{"compound": "Co6BSn2", "space_group": "P-62m", "method": "vdW-DF-cx", "DOS near E_F (about ±0.2 eV) [states/eV per atom]": 1.320, "spin polarisation in the vicinity of the Fermi level [%]": -61.99, "maximum local spin moment [μ_B]": 1.064}
{"compound": "In2Se", "space_group": "Fmm2", "system": "at 1.5 GPa", "method": "TM", "remark": "doubtful: it relaxed to a cell whose proportions differ from the given one's by over 8%", "DOS near E_F (about ±0.2 eV) [states/eV per atom]": 0.287, "Fermi-surface average of v_F [10⁵ m/s]": 9.627}
{"compound": "SrPbCu2As2", "space_group": "P-3m1", "system": "on the lattice of SrCaCu2As2", "method": "GGA-PBEsol", "DOS near E_F (about ±0.2 eV) [states/eV per atom]": 0.165}
{"compound": "TaNiGa2", "space_group": "P4/mmm", "method": "GGA-PBEsol", "DOS near E_F (about ±0.2 eV) [states/eV per atom]": 0.513, "G_VRH [GPa]": 81.07, "VRH-averaged elastic modulus E [GPa]": 211.1, "C11 [GPa]": 259.6, "C12 [GPa]": 140.3, "C13 [GPa]": 131.7}
{"compound": "V4N", "space_group": "Pm-3m", "system": "-0.5% biaxial strain in the (110) plane", "method": "GGA-PBEsol", "DOS near E_F (about ±0.2 eV) [states/eV per atom]": 1.227, "energy difference ΔE with respect to the unstrained lattice [meV/atom]": 0.061, "mean in-plane stress σ_∥ (positive = tensile) [GPa]": -0.133}
{"compound": "SrAu5Zn", "space_group": "I-4m2", "method": "HSE", "remark": "doubtful: the k-mesh, or the interpolation on it, may be too coarse", "DOS near E_F (about ±0.2 eV) [states/eV per atom]": 0.344}
{"compound": "Co2Ag3Al3", "space_group": "P4/mmm", "method": "GGA-PBEsol", "DOS near E_F (about ±0.2 eV) [states/eV per atom]": 0.486, "spin polarisation in the vicinity of the Fermi level [%]": 5.95, "maximum local spin moment [μ_B]": 0.510}
{"compound": "In5N2Sb3", "space_group": "Imm2", "method": "MS1", "DOS near E_F (about ±0.2 eV) [states/eV per atom]": 0.243}
{"compound": "CrV2WN4", "space_group": "P-6m2", "system": "-3% uniaxial strain along [0001]", "method": "GGA-PBEsol", "DOS near E_F (about ±0.2 eV) [states/eV per atom]": 0.503, "energy difference ΔE with respect to the unstrained lattice [meV/atom]": 20.91, "σ (uniaxial, tension positive) [GPa]": -25.55}
{"compound": "InAlPBi", "space_group": "P3m1", "method": "GGA-PBEsol", "DOS near E_F (about ±0.2 eV) [states/eV per atom]": 0.281, "Fermi-surface average of v_F [10⁵ m/s]": 3.661}
{"compound": "Ti3MoCo2Si3", "space_group": "Amm2", "system": "+1% biaxial strain in the (001) plane", "method": "r²SCAN", "DOS near E_F (about ±0.2 eV) [states/eV per atom]": 0.561, "energy difference ΔE with respect to the unstrained lattice [meV/atom]": 2.959, "mean in-plane stress σ_∥ (positive = tensile) [GPa]": 3.418}
{"compound": "Ca5Ga4Ge", "space_group": "P4/mmm", "method": "HISS+SOC", "DOS near E_F (about ±0.2 eV) [states/eV per atom]": 0.353}
{"compound": "LiVPt2", "space_group": "P4/mmm", "method": "TM", "DOS near E_F (about ±0.2 eV) [states/eV per atom]": 0.675, "Fermi-surface average of v_F [10⁵ m/s]": 4.683}
{"compound": "Mg3Y4Sn", "space_group": "R-3m", "method": "r²SCAN", "DOS near E_F (about ±0.2 eV) [states/eV per atom]": 0.679}
{"compound": "YO2", "space_group": "Fm-3m", "method": "DFT-LDA", "DOS near E_F (about ±0.2 eV) [states/eV per atom]": 1.485, "Fermi-surface average of v_F [10⁵ m/s]": 2.182}
{"compound": "L12 Pt3Ag", "system": "+0.5% uniaxial strain along [110]", "method": "DFT-LDA", "remark": "doubtful", "DOS near E_F (about ±0.2 eV) [states/eV per atom]": 0.952}